First-principles data

[r²SCAN+rVV10] amorphous Al2O3 surface at a coverage of 7.2 F atoms per nm², C atom (bonded to 2 C and F; one of 2 alike) of intact adsorbed hexafluorobutadiene, surface coverage 0.90 nm⁻² (remark: one small patch, and a learned potential made the glass; the surface is metastable, as it has a lower form): smallest bonded C–C distance = 1.34 angstrom, maximum C–C bond length = 1.42 angstrom, internuclear distance of the carbon-fluorine bond = 1.35 angstrom, z − z(top heavy atom of the adsorbate-free surface) = 0.8 angstrom